| compound | symmetry | system | method | remark | result |
|---|---|---|---|---|---|
| IrO$_2$ | No. 166 | - | HSE06+D3(BJ) | doubtful: the average over energy may be far from the value at the Fermi level itself, and can even change the other way | near-Fermi-level density of states (DOS, window half-width ≈ 0.2 eV) 0.567 states/eV per atom |
| TaV$_2$MoO$_6$ | No. 146 | -1.6% biaxial strain parallel to (0001) | PBEsol+U | - | near-Fermi-level density of states (DOS, window half-width ≈ 0.2 eV) 0.205 states/eV per atom; spin polarisation in the vicinity of the Fermi level -98.86 %; largest local spin magnetic moment μ$_{spin}$ 1.832 Bohr magnetons |